Computed values

Q: What does transition-state theory on r2SCAN+rVV10 give for butanethiol adsorbed on α-cristobalite SiO2(101) with 4.9 OCH3 per nm² (1.63 nm² cell) (remark: not checked against measurements)?
A: The base-10 logarithm of the rate constant for desorption of the intact molecule in s⁻¹ at 150 °C is 12.3.

Task: estimate the transition-state theory on r2SCAN+rVV10 result for (cyclopentadienyl)tris(dimethylamido)hafnium adsorbed on a full inhibitor layer of acetylacetone (enol) (bound by Hacac → C5H7O2* + ½ H2; 2.7 per nm²) on bare Cu(111) surface (1.48 nm² supercell) (remark: not checked against measurements; the inhibitors move aside, over an unknown barrier; with estimated vibrations).
Answer: base-10 logarithm of the rate constant for desorption of the intact molecule in s⁻¹ at 150 °C 11.9